According to r2SCAN meta-GGA, half-Heusler SnNiHf in F-43m has a bulk modulus B0 of 138 GPa.

At the HSE06 hybrid DFT level, SnIn2ZnO6 in Ibca shows a calculated smallest valence-to-conduction band separation at the same k-point of 2.70 eV, a mass per unit volume of 6.86 g/cc and a ΔE vs. competing phases of 30 meV/atom.

According to HSE06 hybrid DFT, Cd2TeSe in I-42d has a net magnetization of 0.00 μB/atom.

At the HSE06 hybrid DFT level, Mo2GdLiO8 in P2/c shows a calculated smallest valence-to-conduction band separation at the same k-point of 4.43 eV.